Simulation summary

With DFT-HSE06, we obtain for InFe7N2 (No. 225) a N(E) within ~0.4 eV of EF of 0.255 states/eV per atom, a near-EF spin polarization of -40.04 % and a largest on-site spin moment of 3.140 μB.
Calculations on a neutral native zirconium interstitial in Zr2S3 (No. 163) (40 atoms per supercell) with DFT-r2SCAN yield a N(E) within ~0.4 eV of EF of 0.513 states/eV per atom.
Calculations on Mn substituting for Cr (site 1 of 2) in MoCrC2 (P-3m1) (1 in 8) with r2SCAN+rVV10 yield a N(E) within ~0.4 eV of EF of 0.459 states/eV per atom.
Calculations on a substitutional lead impurity at the bismuth site (site 1 of 2) in RuBi2CaO6 (No. 146) (1 in every 6 substituted) with TASK yield a N(E) within ~0.4 eV of EF of 0.236 states/eV per atom, a near-EF spin polarization of -99.85 %, a net spin magnetisation per cell of 7 μB and a largest on-site spin moment of 1.919 μB.
With DFT-PBEsol, we obtain for AlRu2Lu3 (No. 123) a N(E) within ~0.4 eV of EF of 0.540 states/eV per atom.
Calculations on a neutral Al-on-Ga antisite (site 2 of 2) in Ir4Ga3Al (P4/mmm) (32-atom cell) with MS-PBEl yield a N(E) within ~0.4 eV of EF of 0.303 states/eV per atom.
Calculations on neutral antisite gold on the gallium sublattice (site 1 of 3) in Ga3AuNi4 (No. 123) (32 atoms per supercell) with HSE03 yield a N(E) within ~0.4 eV of EF of 0.363 states/eV per atom.
Calculations on Hf4SbAs2P (P-6m2) with DFT-r2SCAN yield a N(E) within ~0.4 eV of EF of 0.284 states/eV per atom.
With optPBE-vdW, we obtain for a neutral barium monovacancy in Al7ZnBa2 (No. 115) (40 atoms per supercell) a N(E) within ~0.4 eV of EF of 0.362 states/eV per atom.
With optB88-vdW, we obtain for In6Au12Pd (No. 148) a N(E) within ~0.4 eV of EF of 0.297 states/eV per atom.
With DFT-r2SCAN, we obtain for Pt2La2Ca (No. 127) a N(E) within ~0.4 eV of EF of 0.773 states/eV per atom.
Calculations on a substitutional nickel impurity at the platinum site (11-fold site) in Pt2Si (No. 189) (with 16.7% nickel) with DFT-HSE06 yield a N(E) within ~0.4 eV of EF of 0.161 states/eV per atom.
Calculations on Ta8B3P (No. 89) with SCAN+rVV10 yield a N(E) within ~0.4 eV of EF of 0.410 states/eV per atom.
With PBEsol+SOC, we obtain for ordered Mg0.25Cd0.75Te (No. 221) a N(E) within ~0.4 eV of EF of 0.408 states/eV per atom and an alloy formation enthalpy from the Fm-3m parent compounds CdTe and MgTe of 8.251 meV per atom.
Calculations on Hf3NiGe2 (Pnma) with vdW-DF3-opt2 yield a N(E) within ~0.4 eV of EF of 0.589 states/eV per atom.
With DFT-HSE06, we obtain for Nb2TaAs (No. 82) a N(E) within ~0.4 eV of EF of 0.466 states/eV per atom.
With OFR2, we obtain for SnMoW (No. 139) a N(E) within ~0.4 eV of EF of 0.387 states/eV per atom.
With DFT (LDA), we obtain for ZnAgPd2 (No. 123) a N(E) within ~0.4 eV of EF of 0.265 states/eV per atom.
With optB88-vdW, we obtain for YPdZnGe2 (I-4m2) a N(E) within ~0.4 eV of EF of 0.231 states/eV per atom.
With vdW-DF-cx, we obtain for ordered Hf0.5Ti0.5FeIrGa (No. 115) a N(E) within ~0.4 eV of EF of 0.356 states/eV per atom.
Calculations on a substitutional phosphorus impurity at the nitrogen site (site 4 of 5) in Hf8CN5 (No. 1) (1 in every 10 substituted) with DFT-HSE06 (remark: doubtful: the cells may differ in a second way, such as a distortion that only some of them made, so their differences needn't come from the stated change) yield a N(E) within ~0.4 eV of EF of 0.362 states/eV per atom.
Calculations on Sc substituting for La in BaLaAl2O6 (Fm-3m) (1 in 4) with DFT-HSE06 yield a N(E) within ~0.4 eV of EF of 0.473 states/eV per atom.
Calculations on B3NPAs (Cm) with optB86b-vdW yield a N(E) within ~0.4 eV of EF of 0.076 states/eV per atom.
With DFT-r2SCAN, we obtain for a neutral scandium monovacancy in NiIrTiSc (No. 216) (32 atoms per supercell) (remark: doubtful: the cell may not be fully relaxed) a N(E) within ~0.4 eV of EF of 0.767 states/eV per atom.
Calculations on Ga3Ti5 (No. 15) with DFT-PBEsol (remark: doubtful: it relaxed to a cell whose proportions differ from the given one's by over 8%) yield a N(E) within ~0.4 eV of EF of 1.050 states/eV per atom, a near-EF spin polarization of -6.81 % and a largest on-site spin moment of 0.383 μB.
Calculations on a substitutional lead impurity at the silicon site (4-fold site) in Pt4MgCa2Si3 (No. 115) (1 in every 12 substituted) with HSE03 yield a N(E) within ~0.4 eV of EF of 0.414 states/eV per atom.
With EV93, we obtain for LaAuAl2 (C2/m) a N(E) within ~0.4 eV of EF of 0.533 states/eV per atom.
With DFT-r2SCAN, we obtain for cubic Laves phase Rh2Yb (remark: 4f moments left out) a N(E) within ~0.4 eV of EF of 0.883 states/eV per atom, a near-EF spin polarization of -9.32 % and a largest on-site spin moment of 0.130 μB.
Calculations on a neutral C vacancy (next to 6 Ti) in Ti2MoC2Si (P63mc) (48-atom cell) with DFT-PBEsol yield a N(E) within ~0.4 eV of EF of 0.377 states/eV per atom.
Calculations on a neutral titanium monovacancy (site 4 of 4) in ordered Hf0.5Ti4.5Ge3 (No. 149) (32 atoms per supercell) with HSEsol yield a N(E) within ~0.4 eV of EF of 0.448 states/eV per atom.
With DFT-PBEsol, we obtain for a substitutional scandium impurity at the titanium site in AlPtRuTi (No. 99) (1 in every 8 substituted) a N(E) within ~0.4 eV of EF of 0.509 states/eV per atom.
With DFT-HSE06, we obtain for a substitutional germanium impurity at the iron site in cubic FeSrO3 (with 12.5% germanium) a N(E) within ~0.4 eV of EF of 0.091 states/eV per atom, a near-EF spin polarization of 77.42 %, a net spin magnetisation per cell of 28 μB and a largest on-site spin moment of 3.854 μB.